Calculated properties

NiPdSi2 (Pmc21), (120) surface, no spin by r2SCAN => specific surface energy 1.5 J m-2
Al8Pd6Mg (R-3), (12-32) surface by r2SCAN => specific surface energy 1.5 J m-2
SnScO (P4/nmm), (102) surface by r2SCAN => specific surface energy 0.7 J m-2
CaSb4Te7 (P-3m1), (10-14) surface by r²SCAN+rVV10 => specific surface energy 0.4 J m-2
tetragonal Mo5Si3, (101) surface by r2SCAN => specific surface energy 2.4 J m-2
AlCo2Gd2 (Immm), (011) surface by r2SCAN => specific surface energy 1.2 J m-2
HgCu2SiTe3Se (Cm), (001) surface by r2SCAN => specific surface energy 0.3 J m-2
Li4Ag4In (I4/mmm), (211) surface by r2SCAN => specific surface energy 0.8 J m-2